Calculated properties

crystal & space group & theory & remark & result \\
\hline
AgPt(SO4)2 & C2/m & HSE06 & - & calculated direct band gap 2.68 eV \\
C8H4F4N2O4 & C2/c & r²SCAN+rVV10 & - & calculated direct band gap 2.81 eV \\
UCs₂I₅Br & Cm, No. 8 & HSE06 & - & calculated direct band gap 2.71 eV \\
C14H14N6O & Cc & HSE06 & - & calculated direct band gap 5.84 eV; bandgap calculated with spin–orbit coupling (SOC) 5.77 eV \\
Rb2YNpO6 & Fm-3m & HSE06 & - & calculated direct band gap 3.06 eV; bandgap calculated with spin–orbit coupling (SOC) 2.67 eV; calculated E$_g$^dir (with SOC) 2.71 eV \\
RbIrWO$_6$ & Imma & HSE06 & - & calculated direct band gap 1.37 eV \\
CsSb$_2$Br$_7$ & P$\bar{1}$ & HSE06 & - & calculated direct band gap 3.47 eV; bandgap calculated with spin–orbit coupling (SOC) 3.32 eV; calculated E$_g$^dir (with SOC) 3.33 eV \\
LiTlPu2O8 & Cmmm & HSE06 & - & calculated direct band gap 2.47 eV \\
TlGa$_3$Cl$_8$ & C2/m & HSE06 & - & calculated direct band gap 4.85 eV; bandgap calculated with spin–orbit coupling (SOC) 4.67 eV; calculated E$_g$^dir (with SOC) 4.72 eV \\
UNa₃S₄ & P2/c, No. 13 & r²SCAN & - & calculated direct band gap 1.25 eV; bandgap calculated with spin–orbit coupling (SOC) 0.99 eV \\
Ga2Al2Sb2O9 & Pbam & HSE06 & - & calculated direct band gap 4.11 eV; bandgap calculated with spin–orbit coupling (SOC) 3.96 eV; calculated E$_g$^dir (with SOC) 4.10 eV \\
C$_{10}$H$_{11}$ClO$_3$ & Cc & HSE06 & - & calculated direct band gap 5.09 eV; bandgap calculated with spin–orbit coupling (SOC) 5.05 eV \\
MgCd3S4 & P-43m & HSE06 & - & calculated direct band gap 2.70 eV; bandgap calculated with spin–orbit coupling (SOC) 2.68 eV \\
Li$_6$OsN$_4$ & P4$_2$/nmc & HSE06 & - & calculated direct band gap 1.26 eV \\
NaCuPd$_2$F$_8$ & P$\bar{1}$ & HSE06 & - & calculated direct band gap 1.02 eV \\
SrSmCuSe$_3$ & Cmcm & HSE06 & 4f levels left out & calculated direct band gap 2.06 eV \\
C$_{15}$H$_{14}$O$_4$ & P$\bar{1}$ & HSE06 & - & calculated direct band gap 4.05 eV; bandgap calculated with spin–orbit coupling (SOC) 4.02 eV \\
NaH$_2$As$_3$O$_9$ & P$\bar{1}$ & HSE06 & - & calculated direct band gap 5.05 eV; bandgap calculated with spin–orbit coupling (SOC) 5.05 eV \\
Li$_4$Mn$_5$O$_{10}$ & P$\bar{1}$ & HSE06 & - & calculated direct band gap 2.72 eV \\
CsCrCl$_3$ & C2/c & HSE06 & - & calculated direct band gap 3.32 eV \\
La4Si2O7S3 & I41/amd & HSE06 & - & calculated direct band gap 3.74 eV; bandgap calculated with spin–orbit coupling (SOC) 3.75 eV \\
KBaI$_3$ & Cmcm & HSE06 & - & calculated direct band gap 4.66 eV; bandgap calculated with spin–orbit coupling (SOC) 4.20 eV; calculated E$_g$^dir (with SOC) 4.45 eV \\
Y3RuO6 & R-3 & HSE06 & - & calculated direct band gap 2.20 eV \\
Bi$_2$ZnO$_5$ & Pbca & HSE06 & - & calculated direct band gap 1.40 eV; bandgap calculated with spin–orbit coupling (SOC) 1.41 eV; calculated E$_g$^dir (with SOC) 1.41 eV \\